DFT results

Compound & System & Functional & Remark & Result \\
\hline
P in place of Si at the CoSi(001) (B20) / TiN(111) (Ti-terminated) coincidence interface & on the most loosely packed Si site, 1.15 nm²/solute, 6:15 matched surface cells, rotated 0°, TiN strained by 1.5%/-2.4% & r²SCAN & not checked against measurements; an idealized interface, with no sites tried inside the TiN; the host has moments that may be an artifact; the interface was relaxed in a higher electronic state & segregation energy from substitutional solution in the CoSi bulk (negative when the solute is bound) -0.44 eV \\
S substituting for Co at the coincidence interface of B20 CoSi(001) with Ta-terminated WC-type TaN(0001) & on the highest-compression Co site, 1 solute per 1.54 nm², 8:21 surface-cell ratio, 0° in-plane rotation, TaN under -0.5% and -1.5% strain & r²SCAN & not checked against measurements; an idealized interface, with no sites tried inside the TaN; the host has moments that may be an artifact; the interface was relaxed in a higher electronic state; the solute relaxes over 1 Å off that site & segregation energy from substitutional solution in the CoSi bulk (negative when the solute is bound) -1.44 eV \\
S substituting for Si at the coincidence interface of B20 CoSi(001) with O-terminated α-quartz SiO2(0001) & substituting on the most compressed Si site, one solute atom per 1.54 nm², matched at 8:7 surface cells, rotated by 0°, SiO2 strained by 2.9% and 1.8% & r²SCAN & not checked against measurements; an idealized interface, with no sites tried inside the SiO2; the partner has distorted; the host has moments that may be an artifact; the interface was relaxed in a higher electronic state & segregation energy from substitutional solution in the CoSi bulk (negative when the solute is bound) -0.76 eV \\
Si substituting for Co at the coincidence interface of B20 CoSi(001) with two sheets of graphene & 1 antisite per 0.77 nm² of interface, 4:15 coincidence of surface cells, twist angle 15°, in-plane strains of 0.8% and -3% in graphene & rev-vdW-DF2 & not checked against measurements; an idealized interface, with no sites tried inside the graphene; the interface was relaxed in a higher electronic state & solute binding energy at the most stable site relative to a substitutional site in bulk CoSi, negative if bound -2.46 eV \\
S substituting for Si at the coincidence interface of B20 CoSi(001) with Ru(0001) & areal solute density 1/0.96 nm⁻², commensurate 5:15 surface cells, θ = 11.6°, ε(Ru) = 2.5%, -1.4% & GGA-PBEsol & not checked against measurements; an idealized interface, with no sites tried inside the Ru; the interface was relaxed in a higher electronic state & solute binding energy at the most stable site relative to a substitutional site in bulk CoSi, negative if bound -1.09 eV \\